Computed values

YTaBr2Cl6 (space group #1); PBE+D3(BJ); formation energy referenced to the P2 phases of YTaCl8 and YTaBr8: 1.599 meV atom⁻¹